HSE predicts that BaSr2CaMg4Co4Ga8 (I4/mmm) (remark: doubtful: it includes the strain energy of another functional's geometry) has an energy of mixing from BaSrMg2Co2Ga4 and SrCaMg2Co2Ga4 in the P4/mmm structure of 20.69 meV/atom.